Simulation summary

Calculations on V_O near the a-HfO₂/a-InGa₃Zn₂O₈ interface (0.9 Å into the amorphous HfO2 from interface 2, at a site bonded to 2 Hf + 1 Zn) with HSE06 (remark: one site in one model) yield a net magnetic moment (spin only) in charge state 0 of 0.00 μ_B and a d_min(Zn-Hf) across the vacancy, q = 0 of 2.94 Å.
Calculations on missing O atom with Cl added, near the boundary of amorphous HfO₂ on amorphous In₂O₃ (0.0 Å into the amorphous HfO2 from interface 1) with HSE06 (remark: one site in one model) yield a net magnetic moment (spin only) in charge state +1 of 0.00 μ_B, a shortest interatomic distance from the Cl atom to a bonded neighbour, In, charge state +1 of 2.501 Å and a q_IAO(Cl), charge state +1 of -0.11 e.
With HSE06, we obtain for an N vacancy near the interface of Al2O3 on Al0.25Ga0.75N(0001) (4.0 Å into the Al0.25Ga0.75N from interface 1, the Ga face, (0001), of Al0.25Ga0.75N against Al2O3, at a site bonded to 2 Al + 2 Ga) (remark: one site in one model) a net magnetic moment (spin only) in charge state -1 of 0.00 μ_B and a d_min(Al-Ga) across the vacancy, q = -1 of 2.72 Å.
With HSE06, we obtain for substitutional C on the Si site with added H near the SiO₂/Si(001) interface (3.8 Å into the Si from interface 1) (remark: one site in one model) a net magnetic moment (spin only) in charge state -1 of 0.00 μ_B.
With HSE06, we obtain for Pd on W's site in free-standing monolayer 2H-WSe2 (remark: such sites, shapes and spins missed their lab check) a M_tot (spin only, q = +1) of 1 μ_B, a nearest-neighbour Pd–Se distance in charge state +1 of 2.42 Å, a net Bader charge of Pd in the +1 charge state of 0.07 e, a nearest-neighbour Pd–Se distance in charge state 0 of 2.42 Å, a net Bader charge of Pd in the 0 charge state of 0.09 e and a M_tot (spin only, q = -1) of 1 μ_B.
Calculations on O interstitial near the amorphous HfO₂/amorphous InGaZn₄O₇ interface (1.9 Å into the amorphous HfO2 from interface 1, bonded to 2 Hf + 1 O at charge +2, bonded to 4 Hf at charge -2) with HSE06 (remark: one site in one model) yield a net magnetic moment (spin only) in charge state -2 of 0.00 μ_B, a shortest interatomic distance from the O atom to a bonded neighbour, Hf, charge state -2 of 2.111 Å and a q_IAO(O), charge state -2 of -0.81 e.
With HSE06, we obtain for P_S–V_S complex with both defects in the same S plane of free-standing monolayer 2H-WS₂ (remark: such sites, shapes and spins missed their lab check) a M_tot (spin only, q = +1) of 0.0 μ_B, a nearest-neighbour P–W distance in charge state +1 of 2.38 Å, a net Bader charge of P in the +1 charge state of -0.53 e, a M_tot (spin only, q = 0) of 1 μ_B, a nearest-neighbour P–W distance in charge state 0 of 2.40 Å and a net Bader charge of P in the 0 charge state of -0.54 e.
With HSE06, we obtain for a C vacancy near the interface of SiO2 on 4H-SiC(11-20) (0.8 Å into the 4H-SiC from interface 2, at a site bonded to 1 O + 3 Si) (remark: one site in one model) a net magnetic moment (spin only) in charge state -4 of 0.00 μ_B and a d_min(O-Si) across the vacancy, q = -4 of 1.80 Å.
Calculations on an N vacancy near the interface, SiO₂ on Si₃N₄ (3.6 Å into the amorphous Si3N4 from interface 2, at a site bonded to 3 Si) with HSE06 (remark: one site in one model) yield a net magnetic moment (spin only) in charge state -2 of 1 μ_B, a shortest Si···Si separation across the vacancy, charge state -2 of 3.18 Å and a largest atomic Hirshfeld spin population, on Si, charge state -2 of 0.18 μ_B.
With HSE06, we obtain for P on Se's site in free-standing monolayer GaSe (remark: such sites, shapes and spins missed their lab check) a M_tot (spin only, q = +1) of 0.0 μ_B, a nearest-neighbour P–Ga distance in charge state +1 of 2.25 Å, a net Bader charge of P in the +1 charge state of -0.95 e, a M_tot (spin only, q = 0) of 1 μ_B, a nearest-neighbour P–Ga distance in charge state 0 of 2.33 Å and a net Bader charge of P in the 0 charge state of -0.73 e.
Calculations on N adatom on free-standing monolayer h-BN with HSE06 (remark: such sites, shapes and spins missed their lab check) yield a M_tot (spin only, q = +1) of 2 μ_B, a M_tot (spin only, q = 0) of 1 μ_B and a M_tot (spin only, q = -1) of 0.0 μ_B.
Calculations on C_S in freestanding 1L MoS₂ (2H phase, biaxial strain ε = +2%) with HSE06 (remark: such sites, shapes and spins missed their lab check) yield a M_tot (spin only, q = 0) of 0.0 μ_B, a nearest-neighbour C–Mo distance in charge state 0 of 2.03 Å, a net Bader charge of C in the 0 charge state of -0.86 e, a M_tot (spin only, q = -1) of 1 μ_B, a nearest-neighbour C–Mo distance in charge state -1 of 2.04 Å and a net Bader charge of C in the -1 charge state of -0.93 e.
Calculations on bismuth ad-atom on a free-standing InSe sheet one layer thick with HSE06 (remark: the spin is unsure; such sites, shapes and spins missed their lab check) yield a M_tot (spin only, q = -1) of 2 μ_B.
Calculations on a near-interface Ga dangling bond with three N back-bonds at HfO₂/GaN(0001) (0.7 Å into the GaN from interface 1, the Ga face, (0001), of GaN against HfO2) with HSE06 (remark: one site in one model) yield a net magnetic moment (spin only) in charge state 0 of 1 μ_B, a shortest interatomic distance from the Ga atom to a bonded neighbour, N, charge state 0 of 1.989 Å, a q_IAO(Ga), charge state 0 of 0.58 e and a largest atomic Hirshfeld spin population, on Ga, charge state 0 of 0.53 μ_B.
With HSE06, we obtain for a Ga vacancy near the interface of Al2O3 on GaN(0001) (4.2 Å into the GaN from interface 2, the N face, (000-1), of GaN against Al2O3, at a site bonded to 4 N) (remark: one site in one model; a broken-symmetry spin state) a net magnetic moment (spin only) in charge state +1 of 0.00 μ_B, a shortest N···N separation across the vacancy, charge state +1 of 3.55 Å and a largest atomic Hirshfeld spin population, on N, charge state +1 of 0.76 μ_B.
Calculations on an N vacancy near the interface of pseudomorphic Al0.25Ga0.75N on GaN(0001) (1.6 Å into the Al0.25Ga0.75N from interface 2, the N face, (000-1), of GaN against Al0.25Ga0.75N, at a site bonded to 1 Al + 3 Ga) with HSE06 (remark: one site in one model) yield a net magnetic moment (spin only) in charge state -1 of 0.00 μ_B and a shortest Ga···Ga separation across the vacancy, charge state -1 of 2.68 Å.